Calculations on an O atom (bonded to 4 In; 3.75 Å from the defect) at an O vacancy (charge +2; the missing O was bonded to 4 In; nearest metals In at 2.3 Å, In at 2.4 Å, In at 2.4 Å, In at 2.8 Å and In at 3.4 Å) in In-Ga-Zn oxide (amorphous, 10:1:1 metal atomic ratio) with HSE06 on r²SCAN geometries (remark: such values missed their lab check; a learned potential made the glass) yield a C_Q(¹⁷O) of 2.38 MHz.
Calculations on a Ga atom (neighbours O at 1.82, 1.84 and 1.85 Å; H at 1.70 Å; nearest metal Zn at 2.95 Å; 1.7 Å from the defect) at an O vacancy holding one H (charge +1; as H on metal; the missing O was bonded to 1 In, 1 Ga and 2 Zn; nearest metals Ga at 1.9 Å, Zn at 2.0 Å, Zn at 2.4 Å, In at 2.8 Å and Zn at 3.6 Å) in In-Ga-Zn oxide (amorphous, 1:3:6 metal atomic ratio) with r²SCAN (remark: not checked against measurements; a learned potential made the glass; without the cell's charged background, about 0.2 eV higher per unit of positive charge; with the core hole its sign may differ) yield a Ga 1s XPS binding energy shift (initial-state approximation) referenced to the mean of all Ga sites in the defect-free film of 0.63 eV and an initial-state Ga 1s core-level binding energy shift relative to the same atom in the defect-free structure of 0.65 eV.
With PBE0-D3(BJ)//ωB97X-D3(BJ), we obtain for the reaction MoBr2(CO)(g) + e⁻ → MoBr(CO)⁻(g) + Br(g) (remark: not checked against measurements) a minimum energy thermochemically required for the reaction at 0 K of 1.46 eV.
With LDA on r²SCAN+rVV10 geometries, we obtain for the 180° domain wall on (11-20) in wurtzite Al0.167Sc0.417Ga0.417N (the armchair inversion boundary, one random arrangement of 240 sites) (remark: not checked against measurements) a σ_DW of 201 mJ/m² and a mean areal energy barrier for flat-wall motion over one step of 138 mJ/m².
With HSE06 on r²SCAN+rVV10 geometries, we obtain for tetragonal Hf0.5Zr0.5O2 in P42/nmc with Si at 3.12% of the cation sites and uncompensated O vacancies at 1.56% of the O sites (unstressed, disorder represented by a single Zr16Hf15SiO63 quasirandom cell) (remark: not checked against measurements) a highest occupied electronic level measured from that of the polar Pca2_1 structure, with energies lined up at the anions of 0.75 eV and a CBO with respect to the polar Pca21 phase, aligned at the anions of -0.01 eV.
Calculations on the short-circuited Ru(0001)/Pca2_1-Hf0.5Zr0.5O2(111)/Ru(0001) heterostructure (d = 6 cation planes, ordered cation sublattice, hcp Ru strained to be commensurate with the film, one domain, abrupt junctions, P referred to cubic fluorite, added F to outermost cation ratio of 1/2 at the top junction, P↓ (away from the top)) with LDA on r²SCAN+rVV10 geometries (remark: not checked against measurements) yield a through-thickness electric field in the film (positive along P, negative against it) of 1.7 MV/cm.
With RPBE at r²SCAN's lattice, we obtain for a nearest-neighbor C_O–In_Hf pair in m-HfO2 (defect charge +3, O site with CN = 3, C1 point symmetry) (remark: the structure may be metastable in r2SCAN) an average distance between the defect C atom and 3 neighboring O atoms of 1.423 angstrom.
Calculations on a Zn atom (bonded to 4 O; 2.49 Å from the defect) at interstitial H (charge -1; as a hydroxyl; nearest metals Zn at 2.5 Å, In at 2.7 Å, In at 2.7 Å, Ga at 2.9 Å and Ga at 3.6 Å) in amorphous InGaZnO4 with a low mass density of 4.75 g cm⁻³ with r²SCAN (remark: not checked against measurements; a learned potential made the glass; it may ionize in a larger cell; metals trap two of the electrons, and in HSE06 such forms are almost never as stable as charge +1; without the cell's charged background, about 0.2 eV higher per unit of positive charge; with the core hole its sign may differ) yield a Zn 1s XPS binding energy shift (initial-state approximation) referenced to the mean of all Zn sites in the defect-free film of -0.27 eV and an initial-state Zn 1s core-level binding energy shift relative to the same atom in the defect-free structure of -0.09 eV.
Calculations on the gas-phase EI fragmentation POCl3 + e⁻ → [POCl2]⁺ + Cl + 2e⁻ with ωB97M-V//ωB97X-D3(BJ) (remark: not checked against measurements) yield a minimum energy thermochemically required for the reaction at 0 K of 12.54 eV.
With PBEsol ΔSCF on r²SCAN+rVV10 geometries, we obtain for a C atom (in C2H5; bonded to 2 H and C, and to Si of the surface) of reacted ZnEt2 (split into C2H5Zn (on Co and Si) and C2H5 (on Si)) on clean Si-Co-Si trilayer-terminated CoSi2(111) (0.91 nm⁻² coverage) (remark: its lab check passed, but had no case like this; other products may be lower) an E_B(C 1s) (E_F = 0, calibrated to one experimental line) of 283.42 eV.
Calculations on the polar orthorhombic Pca21 phase of ZrO2 in which yttrium replaces 6.25% of the cations, filling consecutive cation planes normal to c one at a time, and 1.56% of the oxygen atoms are removed for charge balance (stress: 0, cell: Zr30Y2O63, polarization switching: homogeneous, path: via tetragonal) with GGA-PBEsol yield a spontaneous polarization P_s (half the switched charge along c) of 45.8 μC/cm2.
Calculations on the reaction SiH2Cl2(g) + H* → SiH2Cl* + HCl(g) (exchange with a surface group; the two bonds swap partners) at a surface Si atom at a step's edge on hydrogen-terminated 4H-SiC (000-1) with bilayer-height steps (in-plane supercell area 2.62 nm²) with HSE06-D3(BJ)//r²SCAN+rVV10 (remark: not checked against measurements) yield an E_ads before reaction (negative = bound) of -0.52 eV, a reaction energy after desorption of the gaseous product, relative to the separated reactants of 0.65 eV, a reaction energy from separated reactants to adsorbed products, before desorption of 0.38 eV and an energy of desorption of the gaseous product of 0.27 eV.